Calculated properties

1. CuAu-ordered GaInP₂ (P4̄m2, #115): DFT-PBE volume per atom 24 Å^3/atom